DFT results

BaLaS$_2$F (No. 129) by HSE06 hybrid DFT → volume 26.1 Å^3/atom